pseudomorphic iron on rhodium (111) was studied in rev-vdW-DF2 (remark: the same calculation in r2SCAN+rVV10 missed its lab check on wetting), where its energy per atom to add monolayer 1 from the unstrained bulk metal (negative if it wets) equals 0.18 eV, its change in surface energy from the first monolayer, against the bulk metal equals 0.47 J/m², its binding energy per atom of the first monolayer against free atoms (positive if bound) equals 4.85 eV and its energy per atom to bury the first monolayer under the substrate's top layer equals -0.36 eV.

pseudomorphic titanium on iron (100) was studied in RPBE (remark: the same calculation in r2SCAN+rVV10 missed its lab check on wetting), where its energy per atom to add monolayer 1 from the unstrained bulk metal (negative if it wets) equals -0.44 eV, its energy per atom to add monolayer 2 from the unstrained bulk metal equals 0.05 eV, its energy per atom to add monolayer 3 from the unstrained bulk metal equals 0.09 eV, its change in surface energy from the first monolayer, against the bulk metal equals -0.87 J/m², its binding energy per atom of the first monolayer against free atoms (positive if bound) equals 5.26 eV and its energy per atom to bury the first monolayer under the substrate's top layer equals 0.14 eV.

pseudomorphic Zn on clean TiC(100) was studied in RPBE (remark: the same calculation in r2SCAN+rVV10 missed its lab check on wetting), where its energy per atom to add monolayer 1 from the unstrained bulk metal (negative if it wets) equals 0.08 eV, its energy per atom to add monolayer 2 from the unstrained bulk metal equals 0.00 eV, its energy per atom to add monolayer 3 from the unstrained bulk metal equals -0.01 eV, its change in surface energy from the first monolayer, against the bulk metal equals 0.13 J/m² and its binding energy per atom of the first monolayer against free atoms (positive if bound) equals 0.66 eV.

a coherently strained V film on a WS2 monolayer was studied in rev-vdW-DF2 (remark: the same calculation in r2SCAN+rVV10 missed its lab check on wetting), where its energy per atom to add monolayer 1 from the unstrained bulk metal (negative if it wets) equals 1.84 eV, its energy per atom to add monolayer 2 from the unstrained bulk metal equals 0.25 eV, its energy per atom to add monolayer 3 from the unstrained bulk metal equals 0.49 eV and its change in surface energy from the first monolayer, against the bulk metal equals 3.38 J/m².

pseudomorphic V on Ir(111) was studied in RPBE (remark: the same calculation in r2SCAN+rVV10 missed its lab check on wetting), where its energy per atom to add monolayer 1 from the unstrained bulk metal (negative if it wets) equals -0.19 eV, its energy per atom to add monolayer 2 from the unstrained bulk metal equals -0.12 eV, its energy per atom to add monolayer 3 from the unstrained bulk metal equals 0.09 eV, its change in surface energy from the first monolayer, against the bulk metal equals -0.46 J/m², its binding energy per atom of the first monolayer against free atoms (positive if bound) equals 5.02 eV and its energy per atom to bury the first monolayer under the substrate's top layer equals -1.17 eV.

pseudomorphic ruthenium on cobalt (0001) was studied in rev-vdW-DF2 (remark: the same calculation in r2SCAN+rVV10 missed its lab check on wetting), where its energy per atom to add monolayer 1 from the unstrained bulk metal (negative if it wets) equals 0.63 eV, its energy per atom to add monolayer 2 from the unstrained bulk metal equals 0.61 eV, its energy per atom to add monolayer 3 from the unstrained bulk metal equals 0.62 eV, its change in surface energy from the first monolayer, against the bulk metal equals 1.89 J/m², its binding energy per atom of the first monolayer against free atoms (positive if bound) equals 6.53 eV and its energy per atom to bury the first monolayer under the substrate's top layer equals 0.11 eV.

pseudomorphic copper on titanium (0001) was studied in RPBE (remark: the same calculation in r2SCAN+rVV10 missed its lab check on wetting; the slab's magnetism may be an artefact), where its energy per atom to add monolayer 1 from the unstrained bulk metal (negative if it wets) equals -0.28 eV, its energy per atom to add monolayer 2 from the unstrained bulk metal equals 0.29 eV, its energy per atom to add monolayer 3 from the unstrained bulk metal equals 0.24 eV, its change in surface energy from the first monolayer, against the bulk metal equals -0.59 J/m², its binding energy per atom of the first monolayer against free atoms (positive if bound) equals 3.32 eV and its energy per atom to bury the first monolayer under the substrate's top layer equals 0.63 eV.

pseudomorphic Ag on Ir(111) was studied in GGA-PBEsol (remark: the same calculation in r2SCAN+rVV10 missed its lab check on wetting), where its energy per atom to add monolayer 1 from the unstrained bulk metal (negative if it wets) equals -0.24 eV, its energy per atom to add monolayer 2 from the unstrained bulk metal equals 0.02 eV, its energy per atom to add monolayer 3 from the unstrained bulk metal equals 0.07 eV, its change in surface energy from the first monolayer, against the bulk metal equals -0.59 J/m², its binding energy per atom of the first monolayer against free atoms (positive if bound) equals 3.32 eV and its energy per atom to bury the first monolayer under the substrate's top layer equals 0.94 eV.

Within GGA-PBEsol, pseudomorphic cobalt on rhodium (111) (remark: the same calculation in r2SCAN+rVV10 missed its lab check on wetting) is found to have an energy per atom to add monolayer 1 from the unstrained bulk metal (negative if it wets) of 0.28 eV, an energy per atom to add monolayer 2 from the unstrained bulk metal of 0.06 eV, an energy per atom to add monolayer 3 from the unstrained bulk metal of 0.25 eV, a change in surface energy from the first monolayer, against the bulk metal of 0.71 J/m², a binding energy per atom of the first monolayer against free atoms (positive if bound) of 5.54 eV and an energy per atom to bury the first monolayer under the substrate's top layer of -0.25 eV.

Within r²SCAN+rVV10, pseudomorphic rhodium on tantalum (100) (remark: this method missed its lab check on wetting) is found to have an energy per atom to add monolayer 1 from the unstrained bulk metal (negative if it wets) of -1.54 eV, an energy per atom to add monolayer 2 from the unstrained bulk metal of 0.70 eV, an energy per atom to add monolayer 3 from the unstrained bulk metal of 0.16 eV, a change in surface energy from the first monolayer, against the bulk metal of -2.28 J/m², a binding energy per atom of the first monolayer against free atoms (positive if bound) of 7.33 eV and an energy per atom to bury the first monolayer under the substrate's top layer of 1.10 eV.

pseudomorphic ruthenium on rhodium (100) was studied in GGA-PBEsol (remark: the same calculation in r2SCAN+rVV10 missed its lab check on wetting), where its energy per atom to add monolayer 1 from the unstrained bulk metal (negative if it wets) equals 0.46 eV, its energy per atom to add monolayer 2 from the unstrained bulk metal equals -0.01 eV, its energy per atom to add monolayer 3 from the unstrained bulk metal equals 0.16 eV, its change in surface energy from the first monolayer, against the bulk metal equals 1.03 J/m², its binding energy per atom of the first monolayer against free atoms (positive if bound) equals 7.31 eV and its energy per atom to bury the first monolayer under the substrate's top layer equals -0.51 eV.

pseudomorphic molybdenum on niobium (110) was studied in GGA-PBEsol (remark: the same calculation in r2SCAN+rVV10 missed its lab check on wetting), where its energy per atom to add monolayer 1 from the unstrained bulk metal (negative if it wets) equals 0.30 eV, its energy per atom to add monolayer 2 from the unstrained bulk metal equals 0.05 eV, its energy per atom to add monolayer 3 from the unstrained bulk metal equals 0.08 eV, its change in surface energy from the first monolayer, against the bulk metal equals 0.63 J/m², its binding energy per atom of the first monolayer against free atoms (positive if bound) equals 6.82 eV and its energy per atom to bury the first monolayer under the substrate's top layer equals -0.36 eV.

pseudomorphic W on bare MgO(100) was studied in GGA-PBEsol (remark: the same calculation in r2SCAN+rVV10 missed its lab check on wetting), where its energy per atom to add monolayer 1 from the unstrained bulk metal (negative if it wets) equals 3.60 eV, its energy per atom to add monolayer 2 from the unstrained bulk metal equals -0.04 eV, its energy per atom to add monolayer 3 from the unstrained bulk metal equals 0.49 eV, its change in surface energy from the first monolayer, against the bulk metal equals 6.56 J/m² and its binding energy per atom of the first monolayer against free atoms (positive if bound) equals 5.54 eV.

Within rev-vdW-DF2, pseudomorphic iridium on aluminum (111) (remark: the same calculation in r2SCAN+rVV10 missed its lab check on wetting) is found to have an energy per atom to add monolayer 1 from the unstrained bulk metal (negative if it wets) of -0.23 eV, an energy per atom to add monolayer 2 from the unstrained bulk metal of 0.71 eV, an energy per atom to add monolayer 3 from the unstrained bulk metal of 0.04 eV, a change in surface energy from the first monolayer, against the bulk metal of -0.51 J/m², a binding energy per atom of the first monolayer against free atoms (positive if bound) of 7.93 eV and an energy per atom to bury the first monolayer under the substrate's top layer of -0.90 eV.

pseudomorphic aluminum on silver (110) was studied in r²SCAN+rVV10 (remark: this method missed its lab check on wetting), where its energy per atom to add monolayer 1 from the unstrained bulk metal (negative if it wets) equals -0.13 eV, its energy per atom to add monolayer 2 from the unstrained bulk metal equals 0.04 eV, its energy per atom to add monolayer 3 from the unstrained bulk metal equals -0.12 eV, its change in surface energy from the first monolayer, against the bulk metal equals -0.18 J/m², its binding energy per atom of the first monolayer against free atoms (positive if bound) equals 3.87 eV and its energy per atom to bury the first monolayer under the substrate's top layer equals 0.00 eV.

Within RPBE, pseudomorphic platinum on rhodium (110) (remark: the same calculation in r2SCAN+rVV10 missed its lab check on wetting) is found to have an energy per atom to add monolayer 1 from the unstrained bulk metal (negative if it wets) of -0.32 eV, an energy per atom to add monolayer 2 from the unstrained bulk metal of -0.06 eV, an energy per atom to add monolayer 3 from the unstrained bulk metal of 0.05 eV, a change in surface energy from the first monolayer, against the bulk metal of -0.48 J/m², a binding energy per atom of the first monolayer against free atoms (positive if bound) of 5.15 eV and an energy per atom to bury the first monolayer under the substrate's top layer of 0.21 eV.

Within r²SCAN+rVV10, pseudomorphic vanadium on niobium (110) (remark: this method missed its lab check on wetting) is found to have an energy per atom to add monolayer 1 from the unstrained bulk metal (negative if it wets) of 0.15 eV, an energy per atom to add monolayer 2 from the unstrained bulk metal of 0.02 eV, an energy per atom to add monolayer 3 from the unstrained bulk metal of 0.11 eV, a change in surface energy from the first monolayer, against the bulk metal of 0.32 J/m², a binding energy per atom of the first monolayer against free atoms (positive if bound) of 4.76 eV and an energy per atom to bury the first monolayer under the substrate's top layer of -0.04 eV.

pseudomorphic Ag on clean TiN(100) was studied in rev-vdW-DF2 (remark: the same calculation in r2SCAN+rVV10 missed its lab check on wetting), where its energy per atom to add monolayer 1 from the unstrained bulk metal (negative if it wets) equals 0.55 eV, its energy per atom to add monolayer 2 from the unstrained bulk metal equals -0.03 eV, its energy per atom to add monolayer 3 from the unstrained bulk metal equals -0.07 eV, its change in surface energy from the first monolayer, against the bulk metal equals 0.99 J/m² and its binding energy per atom of the first monolayer against free atoms (positive if bound) equals 2.22 eV.

Within GGA-PBEsol, pseudomorphic Pd on Cu(110) (remark: the same calculation in r2SCAN+rVV10 missed its lab check on wetting) is found to have an energy per atom to add monolayer 1 from the unstrained bulk metal (negative if it wets) of -0.10 eV, an energy per atom to add monolayer 2 from the unstrained bulk metal of 0.18 eV, an energy per atom to add monolayer 3 from the unstrained bulk metal of 0.16 eV, a change in surface energy from the first monolayer, against the bulk metal of -0.17 J/m², a binding energy per atom of the first monolayer against free atoms (positive if bound) of 4.54 eV and an energy per atom to bury the first monolayer under the substrate's top layer of -0.10 eV.

Within r²SCAN+rVV10, a coherently strained Mo film on a WSe2 monolayer (remark: this method missed its lab check on wetting) is found to have an energy per atom to add monolayer 1 from the unstrained bulk metal (negative if it wets) of 3.76 eV, an energy per atom to add monolayer 2 from the unstrained bulk metal of -0.77 eV, an energy per atom to add monolayer 3 from the unstrained bulk metal of 1.31 eV, a change in surface energy from the first monolayer, against the bulk metal of 6.38 J/m² and a binding energy per atom of the first monolayer against free atoms (positive if bound) of 2.23 eV.

Within r²SCAN+rVV10, pseudomorphic Au on W(100) (remark: this method missed its lab check on wetting; the slab's magnetism may be an artefact) is found to have an energy per atom to add monolayer 1 from the unstrained bulk metal (negative if it wets) of -0.92 eV, an energy per atom to add monolayer 2 from the unstrained bulk metal of -0.08 eV, an energy per atom to add monolayer 3 from the unstrained bulk metal of 0.01 eV, a change in surface energy from the first monolayer, against the bulk metal of -1.48 J/m², a binding energy per atom of the first monolayer against free atoms (positive if bound) of 4.74 eV and an energy per atom to bury the first monolayer under the substrate's top layer of 2.92 eV.

Within RPBE, pseudomorphic rhenium on molybdenum (110) (remark: the same calculation in r2SCAN+rVV10 missed its lab check on wetting) is found to have an energy per atom to add monolayer 1 from the unstrained bulk metal (negative if it wets) of 0.19 eV, an energy per atom to add monolayer 2 from the unstrained bulk metal of 0.19 eV, an energy per atom to add monolayer 3 from the unstrained bulk metal of 0.22 eV, a change in surface energy from the first monolayer, against the bulk metal of 0.42 J/m², a binding energy per atom of the first monolayer against free atoms (positive if bound) of 6.86 eV and an energy per atom to bury the first monolayer under the substrate's top layer of 0.09 eV.

pseudomorphic iridium on platinum (111) was studied in RPBE (remark: the same calculation in r2SCAN+rVV10 missed its lab check on wetting), where its energy per atom to add monolayer 1 from the unstrained bulk metal (negative if it wets) equals 0.58 eV, its energy per atom to add monolayer 2 from the unstrained bulk metal equals -0.08 eV, its energy per atom to add monolayer 3 from the unstrained bulk metal equals 0.01 eV, its change in surface energy from the first monolayer, against the bulk metal equals 1.34 J/m², its binding energy per atom of the first monolayer against free atoms (positive if bound) equals 5.95 eV and its energy per atom to bury the first monolayer under the substrate's top layer equals -0.40 eV.

Within rev-vdW-DF2, pseudomorphic Nb on Au(111) (remark: the same calculation in r2SCAN+rVV10 missed its lab check on wetting) is found to have an energy per atom to add monolayer 1 from the unstrained bulk metal (negative if it wets) of 0.81 eV, an energy per atom to add monolayer 2 from the unstrained bulk metal of -0.10 eV, an energy per atom to add monolayer 3 from the unstrained bulk metal of 0.11 eV, a change in surface energy from the first monolayer, against the bulk metal of 1.75 J/m² and an energy per atom to bury the first monolayer under the substrate's top layer of -0.92 eV.